Simulation summary

| Compound | Symmetry | Functional | Result |
|---|---|---|---|
| NbBeBi | Cmcm | r2SCAN+rVV10 | reflection dip wavelength λ_dip 720 nm; reflectivity at the dip 47 % |
| CsKMoO₄ | P2₁/m, monoclinic | r²SCAN | enthalpy of formation -2.26 eV/atom |
| La₃Mg₂TaO₉ | P2₁/c, monoclinic | r²SCAN | number of electrons in occupied 5d states per La atom 1.2; occupied La 5d band center relative to the valence band maximum -2.44 eV; number of electrons in occupied 4f states per La atom 0.2; occupied La 4f band center relative to the valence band maximum -1.48 eV; number of electrons in occupied 5d states per Ta atom 2.3; occupied Ta 5d band center relative to the valence band maximum -3.81 eV |
| Na₃LiFeH₆ | R-3m, rhombohedral | r²SCAN | conduction-band effective mass 0.97 m_e |
| NbMn2Al5 | I4/mmm | r²SCAN | minimum manganese–aluminum bond distance d_min 2.56 Å; minimum niobium–aluminum bond distance d_min 2.75 Å |
| HfCuSi | I4/mmm | r²SCAN | real permittivity ε′ at 633 nm 7.4; Im(ε) at 633 nm 18 |
| Ca₂AsCl | C2/c, monoclinic | r2SCAN+SOC | VB spin splitting 0.00 meV; spin-splitting coefficient αVB 0.00 eV Å; conduction band spin-splitting energy 0.00 meV; conduction-band spin-splitting coefficient α 0.00 eV Å |
| Ac₂Fe₂Ge₂C | C2/m, monoclinic | r²SCAN | magnitude of e²qQ/h at the Ge site 40.2 MHz; highest nuclear quadrupole resonance frequency of germanium 6.36 MHz; principal component of the electric field gradient at the carbon site -2.44 ×10²¹ V/m²; ηQ(C) 0.12 |
| C₁₆H₁₆Ag₂F₆N₂O₆S₄ | P-1, triclinic | r2SCAN+rVV10 | elastic stiffness constant C44 6.4 GPa; elastic stiffness constant C55 11.1 GPa; elastic stiffness constant C66 6.1 GPa; elastic stiffness constant C14 -1.8 GPa; elastic stiffness constant C15 -2.6 GPa; elastic stiffness constant C16 0.1 GPa |
| Y₁₂MgCo₅ | Immm, orthorhombic | r²SCAN | V/N 25.3 Å^3/atom |
| La4Co3Cu | Pmm2 | r²SCAN | computed VBM–CBM gap 0.00 eV |
| Ba2Ir2Ga5 | P4/mmm | r²SCAN | Bader partial charge averaged over Ba sites 1.22 e; Bader partial charge averaged over Ir sites -1.50 e; Bader partial charge averaged over Ga sites 0.11 e |